DFT results

| compound | symmetry | system | method | result |
|---|---|---|---|---|
| C2H16Ga9N | P21 | - | r²SCAN+D3(BJ) | average volume per atom 14.0 Å3/atom |
| AsGa<sub>3</sub>In<sub>3</sub>P<sub>5</sub> | P3m1 | +2% uniaxial strain along [1-100], other dimensions held | HSE06@PBE | calculated band gap 1.15 eV |
| CaPPd | Pmc2<sub>1</sub> | - | PET-OMat-S (machine-learned potential) | G<sub>Hill</sub> 39.49 GPa; isotropic Young's modulus in the Voigt–Reuss–Hill (VRH) scheme 101.5 GPa; frequency of the highest optical mode at Γ in the computed cell 400.1 1/cm; Poisson's ratio from the Hill-averaged bulk and shear moduli 0.286; longitudinal wave velocity of the polycrystalline aggregate 5.203 km/s; transverse wave speed c<sub>T</sub> in a polycrystalline solid 2.850 km/s |
| NaHSe | Ama2 | - | rev-vdW-DF2 | photon energy at which the absorption coefficient reaches 10 μm⁻¹ 3.831 eV; reflectance at 589 nm 12.30 %; refractive index n (λ = 589 nm) 2.080; imaginary refractive index (589 nm) 0.002; refractive index n (λ = 193 nm) 1.778; imaginary refractive index (193 nm) 1.259 |